Simulation summary

Within HSE06 hybrid DFT, Al3Ga4As3Sb4 (#160) (constrained to the Ga4Al3P3Sb4 lattice) is found to have a computed lowest direct bandgap of 0.386 eV.
L12 Pt3Ti was studied in HSE06 hybrid DFT, where its computed energy gap equals 0.00 eV.
HgCdTl4Se4 (#10) was studied in DFT (PBEsol), where its median photon energy of the optical transitions equals 2.789 eV.
Cl (#64) (at 3 GPa) was studied in HSE06+D3, where its effective mass of electrons equals 2.55 m_0.
4Hc-TaSe2 (P63mc) (+6.75% shear strain between [11-20] and [0001]) was studied in r2SCAN+rVV10, where its density of states N(E) averaged over approximately EF ± 0.4 eV equals 0.638 states/eV per atom.
Hg2Cs2Te3 (#12) (under +4.5% shear between [100] and [010]) was studied in EV93, where its computed energy gap equals 0.45 eV.
HfZr4N5 (I4/mmm) (+2.25% biaxial strain in the (110) plane, other dimensions held) was studied in LDA (VWN), where its density of states N(E) averaged over approximately EF ± 0.2 eV equals 0.343 states/eV per atom.
Within HSE06 hybrid DFT, IrCu5 (#38) is found to have a computed energy gap of 0.00 eV.
Ag6Au2Ti (#12) was studied in MACE-MPA-0 (machine-learned potential), where its shear modulus (VRH average) equals 25.62 GPa, its VRH-averaged elastic modulus E equals 70.25 GPa, its νH equals 0.371, its vL (polycrystal) equals 3.326 km s⁻¹, its polycrystalline shear wave velocity equals 1.507 km s⁻¹ and its Debye temperature derived from elastic moduli equals 193.7 K.
Sc2GeO4 (#227) was studied in HSE06 hybrid DFT, where its V/N equals 13.2 Å³/atom.
Within r2SCAN meta-GGA, Fe2Ti2Zr2As3 (#46) is found to have an E_f of -0.66 eV/atom.
Within HSE06 hybrid DFT, ZrAl2BaO6 (#14) (at 5 GPa) is found to have a computed lowest direct bandgap of 5.732 eV.
Within HSE06 hybrid DFT, InZnPO (#26) (uniaxial [100] strain of -2.25%, laterally clamped) (remark: doubtful) is found to have a computed energy gap of 0.38 eV.
AuNa2K3O2Te (#115) was studied in TM, where its effective mass of electrons equals 1.11 m_0.
S (#58) (at 1.5 GPa) was studied in r2SCAN+D3(BJ), where its maximum first-shell S–neighbour separation r_max equals 2.049 Å and its ΔV/V0 equals -9.179 %.
L12 Al3Pu (+4.5% equibiaxial strain in (001)) was studied in rVV10 (remark: doubtful: the result may have an error that comes from the set-up or the analysis), where its maximum site-projected spin moment equals 4.925 Bohr magnetons.
TaHf2S5Te (#156) (+1.6% equibiaxial strain in (0001)) was studied in r2SCAN+D3(BJ), where its cell length a equals 3.636 Å, its c equals 18.07 Å, its volumetric mass density equals 6.630 g/cm^3, its average nearest-neighbor distance equals 2.562 Å, its minimum first-shell distance around S equals 2.502 Å and its maximum first-shell S–neighbour separation r_max equals 2.544 Å.
C6H18Cr2N12 (#148) (+0.8% uniaxial deformation along [1-100]) was studied in r2SCAN0, where its maximum site-projected spin moment equals 2.741 Bohr magnetons.
Within rev-vdW-DF2, Re2W2S7Se (#156) (at 2 GPa) is found to have a density of states N(E) averaged over approximately EF ± 0.4 eV of 0.460 states/eV per atom.
Co2Pt2GeSi3 (#6) (under +5.4% shear between [001] and [010]) was studied in PET-OMAD-S (machine-learned potential), where its E_strain equals 13.14 meV atom⁻¹ and its tangential stress equals 5.850 GPa.
Al2Pt6Ni3Ir (#156) was studied in r2SCAN+rVV10, where its computed energy gap equals 0.00 eV.
Within DFT (PBEsol), ZnMnAgAsTe4 (#82) (remark: doubtful) is found to have an effective mass of electrons of 2.89 m_0.
Bi4Sr4K2RbCs (#107) (+1.6% equibiaxial strain in (001)) was studied in r2SCAN meta-GGA, where its V/N equals 48.7 Å³/atom.
IrLu5LaTe2 (#38) was studied in r2SCAN+SOC, where its density of states N(E) averaged over approximately EF ± 0.2 eV equals 0.720 states/eV per atom.